crystal, space group, functional, result
WPuCsO6, "Imma, orthorhombic", HSE06, calculated direct band gap 2.34 eV
BiSr3Na3Sb2, "P-62m, hexagonal", r2SCAN+rVV10, formation enthalpy -0.99 eV atom⁻¹
Zn2Rh2W, "Cmmm, orthorhombic", r²SCAN, "ω_p 5.64 eV; RMS Fermi velocity 6.44 ×10⁵ m/s; electrical resistivity times electron MFP 10.4 ×10⁻¹⁶ Ω m²; ħω_p,min 5.12 eV; max. plasma freq. 6.05 eV; ρλ product along the best axis 8.93 ×10⁻¹⁶ Ω m²"
Li2PuCl6, P42/mnm, r²SCAN, magnitude of the spin contribution to the plutonium magnetic moment in the presence of SOC 3.67 μ_B; net spin magnetisation including spin-orbit coupling 3.84 μB per formula unit
BiCa2TlCl8, "P2/m, monoclinic", r2SCAN+rVV10, formation enthalpy -1.97 eV atom⁻¹
Cu2GaBS4, I-4, r²SCAN, average net Bader charge per Cu atom 0.53 e; average net Bader charge per Ga atom 1.30 e; average net Bader charge per B atom 1.59 e; average net Bader charge per S atom -0.99 e
Al7Ta6, "R-3m, rhombohedral", r²SCAN, g(E_F) 0.65 per eV per atom
NbTl2Br6, "P2_1/c, monoclinic", r2SCAN+rVV10, cell volume per atom 30.8 Å^3/atom